Relaxed structures from a DFT study of interstitial N in SiC (F-43m); 3C polytype

They can include metastable forms, forms that only their symmetry keeps from distorting, and reference structures, such as a clean host or a free molecule. Many lattices were held, and may come from another functional. Learned potentials proposed many of the starting structures, and made any amorphous part.

A supercell with the defect (45 C, 1 N and 45 Si atoms, charge -1), relaxed in r2SCAN:
91
Lattice="6.535 6.535 -4.3567 -6.535 4.3567 -6.535 -6.535 4.3567 6.535" pbc="T T T"
C -1.108 9.776 -9.813
Si -2.169 10.897 -8.726
C -1.081 7.636 -7.625
C -3.256 9.801 -7.634
C 1.099 9.792 -7.624
Si -4.368 6.526 -6.494
Si -0.007 6.562 -6.509
Si -2.16 8.723 -6.535
Si 2.18 8.712 -6.527
Si -4.352 10.872 -6.546
C -5.223 5.036 -5.718
C -5.447 9.795 -5.453
C -1.067 9.817 -5.457
C -3.261 11.958 -5.453
C -5.436 14.068 -5.509
C -1.094 5.45 -5.44
C -3.224 7.649 -5.449
C 1.092 7.634 -5.427
N -5.495 6.314 -5.146
Si -4.28 4.235 -4.401
Si -0.012 4.357 -4.356
Si -2.188 6.543 -4.368
Si 2.176 6.531 -4.351
Si -4.365 8.706 -4.351
Si 0.002 8.722 -4.352
Si -6.535 10.887 -4.364
Si -2.163 10.884 -4.36
Si -4.343 13.038 -4.368
Si -6.697 6.801 -4.184
C -1.09 3.258 -3.263
C -3.294 5.441 -3.3
C 1.085 5.439 -3.271
C -7.637 5.47 -3.263
C -1.091 7.626 -3.267
C 3.267 7.622 -3.267
C -7.634 9.837 -3.269
C -3.263 9.811 -3.268
C 1.098 9.799 -3.263
C -5.443 11.975 -3.271
C -5.481 7.772 -3.14
Si 0.007 2.174 -2.16
Si 2.17 4.348 -2.174
Si -6.517 4.375 -2.197
Si -2.192 4.36 -2.19
Si -8.731 6.544 -2.162
Si -0.007 6.523 -2.191
Si -4.388 6.556 -2.202
Si -2.183 8.715 -2.182
Si 2.182 8.709 -2.176
Si -8.709 10.907 -2.182
Si -4.353 10.896 -2.172
Si 0.015 10.878 -2.17
Si -6.532 13.069 -2.184
Si -6.556 8.802 -2.108
C -1.087 1.083 -1.07
C -3.269 3.27 -1.089
C 1.084 3.261 -1.093
C -1.103 5.446 -1.097
C -5.446 5.455 -1.098
C -7.628 7.634 -1.08
C -3.278 7.63 -1.098
C 1.092 7.593 -1.114
C -9.758 9.819 -1.12
C -1.087 9.793 -1.087
C -3.258 11.975 -1.081
C -5.449 9.856 -1.04
Si -2.181 2.189 0.021
Si -0.016 4.344 0.009
Si -4.363 4.365 -0.004
Si -6.536 6.537 -0.004
Si -2.196 6.538 -0.009
Si -8.719 8.716 -0.003
Si -4.366 8.722 0.002
Si 0.004 8.667 -0.033
Si -2.176 10.887 0.01
C -1.207 3.369 1.112
C -7.591 5.417 1.089
C -3.315 5.487 1.088
C -9.724 7.526 1.074
C -5.462 7.634 1.088
C -1.098 7.613 1.08
C -3.27 9.798 1.093
Si -0.004 10.768 2.093
Si -2.245 4.425 2.191
Si -8.672 6.492 2.178
Si -4.386 6.551 2.186
Si -2.194 8.696 2.178
C -3.281 3.276 3.274
C -5.452 5.442 3.279
C -3.284 7.625 3.266
Si -4.353 4.362 4.376

A supercell with the defect (45 C, 1 N and 45 Si atoms, charge -1), relaxed in HSE06:
91
Lattice="6.535 6.535 -4.3567 -6.535 4.3567 -6.535 -6.535 4.3567 6.535" pbc="T T T"
C -1.109 9.776 -9.813
Si -2.169 10.898 -8.726
C -1.081 7.636 -7.626
C -3.256 9.801 -7.634
C 1.099 9.792 -7.624
Si -4.367 6.526 -6.494
Si -0.008 6.562 -6.508
Si -2.159 8.723 -6.536
Si 2.18 8.711 -6.527
Si -4.352 10.872 -6.546
C -5.223 5.04 -5.717
C -3.222 7.649 -5.451
C -5.447 9.795 -5.453
C -1.067 9.817 -5.457
C -3.262 11.958 -5.453
C -5.436 14.069 -5.509
C -1.094 5.449 -5.44
C 1.092 7.634 -5.426
N -5.491 6.313 -5.143
Si -4.28 4.236 -4.402
Si -0.012 4.357 -4.356
Si -2.188 6.542 -4.368
Si 2.176 6.531 -4.351
Si -4.366 8.702 -4.353
Si 0.002 8.721 -4.352
Si -6.534 10.887 -4.365
Si -2.164 10.883 -4.36
Si -4.343 13.039 -4.368
Si -6.696 6.802 -4.184
C -1.09 3.258 -3.263
C -3.294 5.441 -3.299
C 1.085 5.438 -3.272
C -7.638 5.47 -3.262
C -1.091 7.625 -3.267
C 3.266 7.622 -3.267
C -7.633 9.836 -3.27
C -3.264 9.809 -3.269
C 1.098 9.799 -3.263
C -5.443 11.975 -3.271
C -5.482 7.772 -3.139
Si 0.006 2.174 -2.16
Si 2.17 4.348 -2.174
Si -6.518 4.375 -2.197
Si -2.191 4.36 -2.19
Si -8.732 6.545 -2.162
Si -0.007 6.522 -2.19
Si -4.388 6.556 -2.202
Si -2.183 8.715 -2.182
Si 2.182 8.709 -2.176
Si -8.708 10.908 -2.183
Si -4.353 10.895 -2.173
Si 0.015 10.878 -2.17
Si -6.531 13.07 -2.185
Si -6.557 8.803 -2.107
C -1.088 1.083 -1.07
C -3.27 3.27 -1.089
C 1.084 3.261 -1.093
C -1.102 5.444 -1.096
C -5.446 5.455 -1.098
C -7.629 7.634 -1.08
C -3.278 7.63 -1.098
C 1.092 7.593 -1.114
C -9.758 9.821 -1.121
C -1.087 9.793 -1.087
C -3.258 11.975 -1.082
C -5.449 9.857 -1.04
Si -2.182 2.189 0.02
Si -0.015 4.341 0.01
Si -4.363 4.365 -0.004
Si -6.537 6.537 -0.004
Si -2.195 6.537 -0.009
Si -8.72 8.717 -0.002
Si -4.366 8.721 0.001
Si 0.004 8.667 -0.033
Si -2.177 10.887 0.009
C -1.208 3.368 1.112
C -7.592 5.417 1.089
C -3.315 5.487 1.088
C -9.724 7.526 1.074
C -5.462 7.634 1.087
C -1.097 7.613 1.08
C -3.27 9.798 1.092
Si -0.004 10.769 2.094
Si -2.246 4.425 2.192
Si -8.672 6.492 2.178
Si -4.386 6.551 2.186
Si -2.193 8.696 2.178
C -3.281 3.277 3.274
C -5.452 5.442 3.278
C -3.284 7.625 3.266
Si -4.353 4.364 4.378

A supercell with the defect (45 C, 1 N and 45 Si atoms, charge -1), relaxed in PBEsol:
91
Lattice="6.535 6.535 -4.3567 -6.535 4.3567 -6.535 -6.535 4.3567 6.535" pbc="T T T"
C -1.116 9.777 -9.812
Si -2.175 10.898 -8.724
C -1.079 7.638 -7.628
C -3.259 9.8 -7.632
C 1.097 9.804 -7.633
Si -4.347 6.524 -6.497
Si -0.007 6.565 -6.509
Si -2.155 8.727 -6.537
Si 2.178 8.717 -6.533
Si -4.353 10.874 -6.544
C -5.233 5.046 -5.738
C -3.218 7.651 -5.451
C -5.447 9.796 -5.454
C -1.065 9.82 -5.459
C -3.265 11.96 -5.45
C -5.438 14.073 -5.506
C -1.091 5.449 -5.44
C 1.092 7.638 -5.429
N -5.437 6.276 -5.057
Si -4.277 4.244 -4.409
Si -0.01 4.354 -4.356
Si -2.182 6.542 -4.367
Si 2.174 6.53 -4.352
Si -4.367 8.702 -4.355
Si 0.002 8.724 -4.352
Si -6.534 10.888 -4.367
Si -2.163 10.885 -4.36
Si -4.345 13.043 -4.365
Si -6.705 6.801 -4.171
C -1.086 3.256 -3.261
C -3.286 5.439 -3.303
C 1.084 5.435 -3.268
C -7.649 5.468 -3.259
C -1.088 7.626 -3.267
C 3.262 7.622 -3.268
C -7.634 9.836 -3.274
C -3.264 9.809 -3.272
C 1.099 9.801 -3.264
C -5.445 11.977 -3.272
C -5.482 7.781 -3.139
Si 0.005 2.17 -2.156
Si 2.168 4.345 -2.167
Si -6.519 4.379 -2.2
Si -2.188 4.359 -2.192
Si -8.736 6.546 -2.159
Si -0.007 6.522 -2.189
Si -4.387 6.555 -2.214
Si -2.183 8.715 -2.184
Si 2.181 8.71 -2.175
Si -8.705 10.91 -2.186
Si -4.355 10.895 -2.176
Si 0.016 10.877 -2.17
Si -6.532 13.074 -2.189
Si -6.56 8.809 -2.106
C -1.101 1.083 -1.076
C -3.27 3.272 -1.093
C 1.084 3.251 -1.076
C -1.1 5.442 -1.094
C -5.444 5.457 -1.103
C -7.628 7.634 -1.082
C -3.279 7.628 -1.103
C 1.092 7.594 -1.114
C -9.752 9.82 -1.119
C -1.089 9.794 -1.088
C -3.262 11.977 -1.086
C -5.449 9.859 -1.039
Si -2.189 2.186 0.015
Si -0.014 4.342 0.013
Si -4.364 4.366 -0.008
Si -6.535 6.536 -0.007
Si -2.196 6.537 -0.011
Si -8.715 8.715 -0.001
Si -4.367 8.719 -0.002
Si 0.002 8.668 -0.033
Si -2.184 10.886 0.004
C -1.202 3.355 1.106
C -7.589 5.416 1.088
C -3.314 5.485 1.086
C -9.719 7.527 1.073
C -5.461 7.632 1.086
C -1.1 7.614 1.08
C -3.274 9.796 1.09
Si -0.025 10.77 2.086
Si -2.244 4.421 2.191
Si -8.669 6.49 2.179
Si -4.387 6.549 2.186
Si -2.198 8.695 2.178
C -3.282 3.278 3.275
C -5.452 5.442 3.281
C -3.287 7.624 3.269
Si -4.354 4.365 4.38

A supercell with the defect (45 C, 1 N and 45 Si atoms, charge -1), relaxed in RPBE:
91
Lattice="6.535 6.535 -4.3567 -6.535 4.3567 -6.535 -6.535 4.3567 6.535" pbc="T T T"
C -1.116 9.778 -9.813
Si -2.175 10.898 -8.724
C -1.079 7.639 -7.628
C -3.259 9.8 -7.632
C 1.097 9.804 -7.633
Si -4.35 6.521 -6.495
Si -0.007 6.565 -6.509
Si -2.155 8.727 -6.537
Si 2.178 8.717 -6.534
Si -4.353 10.874 -6.544
C -5.233 5.04 -5.741
C -3.217 7.651 -5.452
C -5.447 9.796 -5.453
C -1.065 9.82 -5.459
C -3.265 11.96 -5.45
C -5.438 14.072 -5.508
C -1.091 5.449 -5.44
C 1.092 7.638 -5.429
N -5.437 6.277 -5.056
Si -4.278 4.244 -4.41
Si -0.01 4.354 -4.356
Si -2.182 6.543 -4.367
Si 2.174 6.53 -4.352
Si -4.366 8.703 -4.354
Si 0.002 8.724 -4.352
Si -6.534 10.889 -4.367
Si -2.163 10.885 -4.36
Si -4.345 13.043 -4.365
Si -6.705 6.802 -4.17
C -1.086 3.256 -3.261
C -3.286 5.439 -3.302
C 1.085 5.435 -3.269
C -7.649 5.468 -3.259
C -1.088 7.626 -3.267
C 3.263 7.622 -3.268
C -7.634 9.836 -3.274
C -3.264 9.81 -3.271
C 1.099 9.801 -3.264
C -5.446 11.977 -3.272
C -5.481 7.782 -3.137
Si 0.005 2.17 -2.157
Si 2.168 4.345 -2.167
Si -6.519 4.379 -2.2
Si -2.188 4.359 -2.192
Si -8.736 6.546 -2.159
Si -0.007 6.522 -2.189
Si -4.386 6.555 -2.213
Si -2.183 8.715 -2.184
Si 2.181 8.71 -2.176
Si -8.706 10.91 -2.185
Si -4.355 10.896 -2.176
Si 0.016 10.877 -2.17
Si -6.532 13.074 -2.189
Si -6.56 8.809 -2.105
C -1.101 1.083 -1.077
C -3.271 3.272 -1.093
C 1.084 3.251 -1.077
C -1.1 5.443 -1.094
C -5.444 5.457 -1.103
C -7.628 7.634 -1.082
C -3.278 7.628 -1.102
C 1.092 7.594 -1.114
C -9.753 9.82 -1.119
C -1.089 9.794 -1.088
C -3.262 11.977 -1.086
C -5.449 9.859 -1.039
Si -2.189 2.186 0.015
Si -0.014 4.342 0.013
Si -4.363 4.366 -0.008
Si -6.535 6.536 -0.007
Si -2.196 6.537 -0.01
Si -8.715 8.716 -0.001
Si -4.367 8.719 -0.002
Si 0.001 8.667 -0.034
Si -2.184 10.886 0.004
C -1.202 3.355 1.105
C -7.589 5.417 1.088
C -3.313 5.484 1.086
C -9.719 7.527 1.073
C -5.461 7.632 1.086
C -1.1 7.613 1.08
C -3.273 9.796 1.09
Si -0.026 10.769 2.084
Si -2.244 4.421 2.191
Si -8.669 6.491 2.179
Si -4.387 6.549 2.186
Si -2.198 8.695 2.177
C -3.282 3.277 3.275
C -5.452 5.442 3.281
C -3.287 7.624 3.268
Si -4.354 4.365 4.38
